Simulation summary

Compound & Case & Theory & Remark & Result \\
\hline
(0001)-cut slab of B4 (wurtzite, P63mc) AlN with 6 cationic layers and vacuum on both sides & 2×2 slab, positive and negative faces covered with NH$_{2}$⁻ and H⁺, respectively, at 3 per 33 Å² each & r2SCAN+rVV10 & not checked against measurements & distance between cation planes 1 and 2, counting from the positively polarised side 2.498 Å; distance between cation planes 2 and 3, counting from the positively polarised side 2.496 Å; distance between cation planes 3 and 4, counting from the positively polarised side 2.496 Å; distance between cation planes 4 and 5, counting from the positively polarised side 2.496 Å; distance between cation planes 5 and 6, counting from the positively polarised side 2.500 Å \\
a free-standing (001) film of 4 cation layers cut from polar orthorhombic (Pca21) Hf0.5Zr0.5O2 & polar axis c, Hf and Zr in alternate planes, 1×2 cell, with 1 × (O²⁻ added on the positive face and O²⁻ taken off on the negative face) per 53 Å² cell & r2SCAN+rVV10 & not checked against measurements; it may have no barrier to the lower form; only metastable & distance between cation planes 1 and 2, counting from the positively polarised side 2.487 Å; distance between cation planes 2 and 3, counting from the positively polarised side 2.574 Å; distance between cation planes 3 and 4, counting from the positively polarised side 2.461 Å \\
a free-standing (010) film of 6 cation layers cut from monoclinic (P21/c) HfO2 & with 2 NH3 taken up on each face per 26 Å² cell & r2SCAN+rVV10 & not checked against measurements & vertical distance from cation layer 1 to cation layer 2, counted from the surface and averaged over the upper and lower faces 2.593 Å; vertical distance from cation layer 2 to cation layer 3, counted from the surface and averaged over the upper and lower faces 2.597 Å; vertical distance from cation layer 3 to cation layer 4, counted from the surface and averaged over the upper and lower faces 2.589 Å \\
free-standing α-Al$_{2}$O$_{3}$(0001) thin film (corundum, R$\bar{3}$c, 8 cation layers) & Miller indices based on a 4.8 × 4.8 × 13.0 Å unit cell, relaxed in-plane lattice constants, areas taken before relaxation, unpassivated & r2SCAN+rVV10 & not checked against measurements & vertical distance from cation layer 1 to cation layer 2, counted from the surface and averaged over the upper and lower faces 1.700 Å; vertical distance from cation layer 2 to cation layer 3, counted from the surface and averaged over the upper and lower faces 2.221 Å; vertical distance from cation layer 3 to cation layer 4, counted from the surface and averaged over the upper and lower faces 2.168 Å; vertical distance from cation layer 4 to cation layer 5, counted from the surface and averaged over the upper and lower faces 2.140 Å \\
isolated slab with 5 metal-atom layers built from bulk ferroelectric Pca21 ZrO$_{2}$ in the (111) orientation & polar c axis, coverage of 5 H$_{2}$O per 46 Å² on each face & r2SCAN+rVV10 & not checked against measurements & distance between cation planes 1 and 2, counting from the positively polarised side 2.994 Å; distance between cation planes 2 and 3, counting from the positively polarised side 2.990 Å; distance between cation planes 3 and 4, counting from the positively polarised side 2.986 Å; distance between cation planes 4 and 5, counting from the positively polarised side 2.975 Å \\
free-standing rutile (P42/mnm) SnO$_{2}$(101) slab with 10 cation layers & no adsorbates & r2SCAN+rVV10 & not checked against measurements & vertical distance from cation layer 1 to cation layer 2, counted from the surface and averaged over the upper and lower faces 2.609 Å; vertical distance from cation layer 2 to cation layer 3, counted from the surface and averaged over the upper and lower faces 2.667 Å; vertical distance from cation layer 3 to cation layer 4, counted from the surface and averaged over the upper and lower faces 2.651 Å; vertical distance from cation layer 4 to cation layer 5, counted from the surface and averaged over the upper and lower faces 2.656 Å; vertical distance from cation layer 5 to cation layer 6, counted from the surface and averaged over the upper and lower faces 2.654 Å \\
a free-standing (001) film of 10 cation layers cut from rutile (P42/mnm) TiO2 & bare & r2SCAN+rVV10 & not checked against measurements & vertical distance from cation layer 1 to cation layer 2, counted from the surface and averaged over the upper and lower faces 0.815 Å; vertical distance from cation layer 2 to cation layer 3, counted from the surface and averaged over the upper and lower faces 2.057 Å; vertical distance from cation layer 3 to cation layer 4, counted from the surface and averaged over the upper and lower faces 1.055 Å; vertical distance from cation layer 4 to cation layer 5, counted from the surface and averaged over the upper and lower faces 1.881 Å; vertical distance from cation layer 5 to cation layer 6, counted from the surface and averaged over the upper and lower faces 1.116 Å \\